DFT results

Compound  Symmetry  System  Theory  Remark  Substitution energy [eV]
NbRh  Pmma  Ag substituting for Rh (site 1 of 2), 1 in 12  DFT (r2SCAN)  -  1.77
fluorite-type PtSn2  Fm-3m  Ga substituting for Pt, 1 in 8  DFT (PBEsol)  doubtful  2.00
U<sub>3</sub>H<sub>2</sub>O<sub>10</sub>  P-1  fluorine on the oxygen site (F<sub>O</sub>) (site 5 of 5), on 1 of 20 sublattice sites  DFT (r2SCAN)  -  -0.87
L12 VCo<sub>3</sub>  -  gold on the vanadium site (Au<sub>V</sub>), on 1 of 8 sublattice sites  r2SCAN+SOC  -  3.16
Mn<sub>3</sub>Ga  P2<sub>1</sub>/m  aluminum on the gallium site (Al<sub>Ga</sub>), on 1 of 8 sublattice sites  DFT (PBEsol)  doubtful  0.30
RbCuC<sub>2</sub>  P4<sub>2</sub>/mmc  boron on the carbon site (B<sub>C</sub>), on 1 of 16 sublattice sites  vdW-DF2  doubtful: it includes the strain energy of another functional's geometry  1.93
ordered Ga<sub>0.75</sub>Al<sub>0.25</sub>As  P3m1  nitrogen on the arsenic site (N<sub>As</sub>) (site 6 of 8), on 1 of 24 sublattice sites  DFT-LDA  doubtful: it includes the strain energy of another functional's geometry  0.14
B11 TiAu  -  palladium on the titanium site (Pd<sub>Ti</sub>), on 1 of 16 sublattice sites  hybrid DFT (HSE06)  doubtful: it includes the strain energy of another functional's geometry  0.88
ordered Sr<sub>0.125</sub>Ca<sub>0.875</sub>  Fm-3m  yttrium on the strontium site (Y<sub>Sr</sub>), on 1 of 4 sublattice sites  DFT (PBEsol)  -  0.39
AgTaS<sub>3</sub>  Cmcm  platinum on the silver site (Pt<sub>Ag</sub>), on 1 of 6 sublattice sites  DFT (PBEsol)  -  0.88
ZnTiSiO<sub>5</sub>  Cc  indium on the zinc site (In<sub>Zn</sub>), on 1 of 4 sublattice sites  hybrid DFT (HSE06)  -  1.12
SrLa<sub>3</sub>Zn<sub>2</sub>  P4/mmm  aluminum on the zinc site (Al<sub>Zn</sub>), on 1 of 8 sublattice sites  DFT (r2SCAN)  -  -0.18
Co<sub>3</sub>Si  P6<sub>3</sub>/mmc  rhenium on the cobalt site (Re<sub>Co</sub>), on 1 of 18 sublattice sites  DFT (PBEsol)  -  0.70
MgMo<sub>3</sub>S<sub>4</sub>  P-1  calcium on the magnesium site (Ca<sub>Mg</sub>), on 1 of 4 sublattice sites  r2SCAN+D3(BJ)  -  -1.29
TiSi<sub>2</sub>C<sub>3</sub>  Imm2  aluminum on the silicon site (Al<sub>Si</sub>), on 1 of 10 sublattice sites  DFT (r2SCAN)  -  1.53
TlSn2Br5  Fmmm  In substituting for Sn, 1 in 8  r2SCAN+rVV10  -  0.46